First-principles data

With PBEsol, we obtain for randomly placed interstitial C atoms in RhAl (Pm-3m) (11.8 per 100 lattice sites) (remark: a cell changed shape, which a film might not allow; not fully relaxed) a typical distance from C to the nearest C of 3.02 Å, a typical distance from C to the nearest Al of 1.95 Å, a typical distance from C to the nearest Rh of 2.05 Å, a typical distance from Al to the nearest Al of 2.84 Å, a typical distance from Al to the nearest Rh of 2.51 Å and a typical distance from Rh to the nearest Rh of 2.86 Å.
Calculations on the W-terminated WC-type WC(0001) / fcc Rh(111) junction (listed from the bottom up, matched at 13:16 surface cells, strained by up to 1.2%, each crystal's close-packed rows turned from the last one's by 14°) with PBEsol + SOC + Landauer transport (remark: the same calculation in r2SCAN missed its lab check on sharp joins of pure metals; an idealized interface; a lower structure may exist) yield a specific resistance of 5.05 fΩ m², a mean electron reflection probability (incident from the lower WC) of 39.1 %, a mean electron reflection probability (incident from the upper Rh) of 94.0 % and a Landauer conductance per area of 0.1317 ×10¹⁵ S/m².
With rev-vdW-DF2, we obtain for the band of the O-H stretch of weakly hydrogen-bonded OH bonded to Si (3 modes per cell) at the reacting site after the step O-H* + SiMe3Cl → O-SiMe2Cl* + CH4 on (101) surface of α-cristobalite SiO<sub>2</sub> with 4.9 Q³ silanols/nm² (1.6 nm² per periodic cell) (remark: the product may have lower forms) a mean length of the stretching bonds of 0.976 Å.
With PBEsol, we obtain for RP-structured Sr<sub>3</sub>Ti<sub>2</sub>O<sub>7</sub> ((001) film at +3% biaxial strain, space group Cmc21, the ideal Ruddlesden-Popper cell's axes a ≤ b) (remark: not checked against measurements) a lattice constant a of 4.003 Å, a lattice constant b of 4.003 Å, a lattice constant c of 19.781 Å, a volume per formula unit of 158.48 Å³ and a mean bond angle at the anions that join octahedra of 171.1 degrees.
With LDA, we obtain for polar orthorhombic (Pca21) ZrO<sub>2</sub> with Sr on 3.12% of the cation sites and Mo on 3.12% of the cation sites (σ = 0, single SQS configuration, Zr<sub>30</sub>SrMoO<sub>64</sub>) (remark: not checked against measurements) a Hill bulk modulus of 209 GPa and a Hill shear modulus of 103 GPa.
With r²SCAN on r²SCAN+rVV10 geometries, we obtain for a surface Rh atom (bonded to 9 Rh, and to C and Al of the adsorbate; 0.2 Å above the adsorbate-free surface's top heavy atom) beside intact adsorbed AlMe2(OiPr) on bare Rh(111) (coverage 1.01 per nm²) (remark: partly dissociated, with a bond stretched by over 18%; at best metastable, as a reacted form is lower) a Bader charge of Rh (ground state) of -0.20 e and a Bader charge of Rh (with the core hole, counting its charge) of -0.27 e.
With PBEsol on r²SCAN+rVV10 geometries, we obtain for a short-circuited VN(111)/AlN(0001)/VN(111) capacitor with a wurtzite film and V-terminated electrodes (t<sub>FE</sub> = 8 cation layers, VN (rock salt) strained to the FE, abrupt interfaces, single domain) (remark: the same calculation in r2SCAN+rVV10 missed its lab check; the electrode is strained by up to 5.6%; an electrode reconstructed; includes any change in the interface's bonding) a change in the electron barrier on polarization switching (pointing away from the electrode minus toward it) of -1.22 eV.
With r²SCAN-D4//PBE0-D3(BJ), we obtain for the gas-phase reaction HiPr-amd → CH3CH(CH3)NHC(CH3)NCHCH3 + CH3 (HiPr-amd: N,N'-diisopropylacetamidine) (remark: not checked against measurements) a reaction enthalpy at 298 K of 272.6 kJ/mol.
Calculations on the gas-phase ion-pair formation e⁻ + LaCl3(OH2) → LaCl2(OH2)⁺ + Cl⁻ + e⁻ with PBE0-D3(BJ)//ωB97X-D3(BJ) (remark: not checked against measurements) yield a thermochemical threshold energy at 0 K of 7.22 eV.
With r²SCAN+rVV10, we obtain for the etch step (*Ge)SiF3 + HF(g) → *GeH + SiF4(g) (HF breaking the last Si-Ge back bond; once the site has reacted with 2 F2; Ge in place of two of the site's Si neighbours) on Si(100)-(2×1) slab fully F-capped at the dimers, one F per dimer atom (1.18 nm² slab cell) (remark: this method missed its lab check on barriers; a barrierless path may exist; a higher saddle may lie on the way; a lower path may exist; other bonds change too; the saddle covers only a later part of the step) an activation barrier (from the start of the path) of 1.08 eV and a transition-state energy (relative to the separated reactants) of 0.25 eV.
Calculations on the gas-phase reaction SnMe3(OtBu) → SnMe3(OH) + Me2C=CH2 with ωB97M-V//PBE0-D3(BJ) (remark: not checked against measurements) yield a reaction enthalpy at 298 K of 61.5 kJ/mol, a Gibbs energy of reaction at 298 K and 1 bar of 4 kJ/mol, a Gibbs energy of reaction at 500 K and 1 bar of -36 kJ/mol and a Gibbs energy of reaction at 700 K and 1 bar of -75 kJ/mol.
Calculations on a vacancy of O in HfZrO4 (Pc) (polar orthorhombic phase, Hf and Zr in alternate (001) planes, charge 0, on the O site with 2 Hf at 2.12 to 2.24 Å and 2 Zr at 2.15 to 2.26 Å, atom: O with 2 Hf at 2.10 to 2.17 Å and 2 Zr at 2.17 to 2.33 Å, 2.4 Å from the defect) with HSE06 ΔSCF on r²SCAN geometries (remark: such values missed their lab check) yield a core-level O 1s binding-energy shift (relative to the same site in the perfect crystal) of 0.08 eV and a core-level O 1s binding-energy shift (relative to the mean over O's sites in the perfect crystal) of 0.33 eV.
Calculations on single V atom on freestanding monolayer 1H-MoS<sub>2</sub> with one Mo and three adjacent S atoms removed from the upper face with HSE06+rVV10 on r²SCAN+rVV10 geometries (remark: the same calculation in r2SCAN+rVV10 missed its lab check; the top is a crossing of two electronic states) yield an energy relative to the free atom (at the transition state for passing through) of -5.63 eV and an energy relative to an adatom on the pristine sheet (at the transition state for passing through) of -3.63 eV.
Calculations on a shorted capacitor of polar (Pca21) HfO2 (001) between Hf(0001) electrodes (8 cation planes thick, hcp Hf strained to fit the film, abrupt single-domain model, polarization counted from cubic fluorite) with TASK on r²SCAN+rVV10 geometries (remark: the same calculation in r2SCAN+rVV10 missed its lab check; the electrode is strained by up to 5.6%; includes any change in the interface's bonding) yield a change in the electron barrier on polarization switching (pointing away from the electrode minus toward it) of -0.45 eV.
With HSE06 on r²SCAN geometries, we obtain for a Ga atom (bonded to 4 O; to 5 O without the defect; 2.21 Å from the defect) at an O vacancy (charge +2; the missing O was bonded to 1 In and 2 Ga; nearest metals Ga at 1.9 Å, Ga at 2.2 Å, In at 2.3 Å, Zn at 2.8 Å and Zn at 2.9 Å) in amorphous form of InGaZnO<sub>4</sub> (remark: such values missed their lab check; a learned potential made the glass) a quadrupole coupling C_Q of ⁷¹Ga of 21.1 MHz.
Calculations on a Ga atom (bonded to 5 O; 4.00 Å from the defect) at interstitial H (charge +1; as a hydroxyl; nearest metals Ga at 2.4 Å, In at 2.5 Å, Ga at 2.5 Å, In at 2.6 Å and In at 3.3 Å) in amorphous In-Ga oxide (In:Ga = 3:1) with r2SCAN (remark: such values missed their lab check; a learned potential made the glass) yield a quadrupole coupling C_Q of ⁷¹Ga of -14.6 MHz and a field-gradient asymmetry η of 0.89.
With RPBE, we obtain for migration of the Co<sub>W</sub>–Va<sub>W</sub> pair in body-centered cubic W (path: the lowest for long-range travel) a migration barrier of 1.58 eV.
With PBE0-D3(BJ), we obtain for the gas-phase reaction Ti(tBu)4 → TiH(tBu)3 + Me2C=CH2 a magnitude of the transition state's imaginary frequency of 105 cm-1, a C-H distance in the transition state (breaking bond) of 1.959 Å, a Ti-C distance in the transition state (breaking bond) of 2.940 Å and a Ti-H distance in the transition state (forming bond) of 1.680 Å.
With RPBE//r²SCAN+rVV10, we obtain for the reaction SiH2Cl2(g) → SiH2Cl* + Cl* (dissociative adsorption; SiH2Cl goes to the Ge rest atom and Cl to the Ge adatom) at an adatom and the nearest rest atom (bare Ge and bare Ge) on adatom-reconstructed clean Ge(111)-2×2 (in-plane supercell area 1.66 nm²) (remark: not checked against measurements) an adsorption energy before reaction (negative if bound) of 0.19 eV and a reaction energy (from the separated reactants to the product) of -0.29 eV.
With r²SCAN with HSE06 band edges, we obtain for a magnesium dopant on a carbon site in 4H-SiC (lattice site of multiplicity 2 and Wyckoff letter a, bonded to 4 Si, bond lengths averaging 1.89 Å) (remark: an unsure finite-size correction; such peaks were too low in GaN) an emission peak if radiative (electron capture at charge +3) of 1.20 eV.
With scalar-relativistic r²SCAN, we obtain for a free pair of neutral copper and xenon atoms (lowest state found, referenced to the free atoms) (remark: not checked against measurements) an interaction energy (2.2 Å apart) of 0.516 eV, an interaction energy (2.4 Å apart) of 0.084 eV and an interaction energy (2.6 Å apart) of -0.054 eV.
With ωB97M-V//ωB97X-D3(BJ), we obtain for the gas-phase DEA reaction SiFBr<sub>3</sub> + e⁻ → SiBr<sub>3</sub>⁻ + F (remark: not checked against measurements) a thermochemical threshold energy at 0 K of 3.22 eV.
With LDA, we obtain for the P21/c monoclinic phase of ZrO<sub>2</sub> with Ti dopants occupying 12.5% of cation sites (σ = 0, single SQS configuration, Zr<sub>28</sub>Ti<sub>4</sub>O<sub>64</sub>) (remark: not checked against measurements) a shortest edge of the pseudocubic cell of 5.041 Å, a middle edge of the pseudocubic cell of 5.144 Å and a longest edge of the pseudocubic cell of 5.210 Å.
With r²SCAN+rVV10, we obtain for polar orthorhombic (Pca21) HfO2 with Ga on 12.5% of the cation sites and Nb on 12.5% of the cation sites (stress-free, one quasi-random Hf24Ga4Nb4O64 cell, single domain, axis 1 the long one and 3 along the polarization as counted from fluorite) (remark: not checked against measurements; uncertain, as one strain is very soft) a piezoelectric constant d31 of -12.7 pm/V, a piezoelectric constant d32 of -2.2 pm/V, a piezoelectric constant d15 of -8.9 pm/V and a piezoelectric constant d24 of 10.0 pm/V.
Calculations on a chlorine dopant on an oxygen site paired with a native oxygen interstitial in monoclinic ZrO<sub>2</sub> (P2<sub>1</sub>/c, monoclinic) (O site (3 × Zr, 2.05–2.16 Å), q = +1) with r2SCAN yield a Bader charge of O (one atom 1.4 Å from the defect's centre) of -0.71 e, a Bader charge of Zr (one atom 2.0 Å from the defect's centre) of 2.63 e, a Bader charge of Zr (one atom 2.3 Å from the defect's centre) of 2.61 e, a Bader charge of O (one atom 2.3 Å from the defect's centre) of -1.35 e, a Bader charge of O (one atom 2.6 Å from the defect's centre) of -0.72 e and a Bader charge of Zr (one atom 2.7 Å from the defect's centre) of 2.60 e.
With rev-vdW-DF2, we obtain for substitutional Mg at a site 4.6 Å below the Ru(10-10) surface (remark: this method missed its lab check on pure metals) a substitution energy (Mg taken from solid Mg, Ru returned to solid Ru) of 0.65 eV.
Calculations on a neutral C atom on N's site in 2×2 In adatom structure of clean InN(0001) (in-plane supercell area 1.30 nm²) with r²SCAN+rVV10 (remark: this method missed its lab check; the polar slab has an unscreened field) yield a segregation energy from the sixth atomic layer to the second atomic layer (negative if favourable) of -0.65 eV.
With harmonic transition-state theory on optB88-vdW//rev-vdW-DF2, we obtain for loss of one I atom from adsorbed SiClI to the surface, forming SiCl* and I*, on Si-terminated NiSi<sub>2</sub>(111) (remark: the same calculation in rev-vdW-DF2 missed its lab check on barriers; no saddle, as the path falls straight to the products) a log10 of the forward rate constant in s⁻¹ (200 °C) of 12.7, a log10 of the forward rate constant in s⁻¹ (300 °C) of 12.6, a log10 of the forward rate constant in s⁻¹ (400 °C) of 12.6 and a log10 of the backward rate constant in s⁻¹ (300 °C, per site at unit coverages) of 10.6.
Calculations on Zn on In's site in bixbyite In2O3 (Ia-3) (charge +1, spin 1, on the In site with 6 O at a mean 2.19 Å, about C2 symmetry, nucleus: In with 6 O at 2.13 to 2.29 Å, 4.79 Å from the atom with the most spin, mean of 2 alike) with DD-PBE0 on HSE06 geometries (remark: a lower, rearranged state exists; the isotropic part lacks core polarization) yield an isotropic ¹¹⁵In hyperfine coupling a of -24.4 MHz and an axial ¹¹⁵In hyperfine coupling b (A∥ = a + 2b) of 0.80 MHz.
Calculations on an O atom (bonded to 3 Ga; 2.55 Å from the defect) at interstitial H (charge +1; as a hydroxyl; nearest metals Ga at 2.4 Å, Ga at 2.5 Å, Ga at 2.6 Å, Ga at 2.6 Å and Ga at 2.7 Å) in amorphous form of Ga<sub>2</sub>O<sub>3</sub> with r2SCAN (remark: such values missed their lab check; a learned potential made the glass) yield a quadrupole coupling C_Q of ¹⁷O of 6.87 MHz and a field-gradient asymmetry η of 0.15.
Calculations on the reaction Ni(tmeda)(CH3)Cl* → Ni(tmeda)Cl* + CH3* on Al/Ni-terminated NiAl(110) (tmeda: tetramethylethylenediamine) with r²SCAN+rVV10//rev-vdW-DF2 (remark: this method puts whole depositions too far uphill; a bond is so stretched that an adsorbate may be little more than its pieces) yield a reaction energy (each species adsorbed separately) of -0.82 eV.
Calculations on Ti–Si vacancy pair in TiSi (Pnma, orthorhombic) with r2SCAN (remark: this method missed its lab check on diffusion in compounds; uses lower magnetic states in which it wasn't relaxed) yield a migration barrier (along a) of 2.07 eV, an activation energy of diffusion, formation plus migration (along a, stoichiometric crystal at 300 °C) of 5.80 eV, a migration barrier (along b) of 1.41 eV, an activation energy of diffusion, formation plus migration (along b, stoichiometric crystal at 300 °C) of 5.15 eV, a migration barrier (along c) of 2.07 eV and an activation energy of diffusion, formation plus migration (along c, stoichiometric crystal at 300 °C) of 5.80 eV.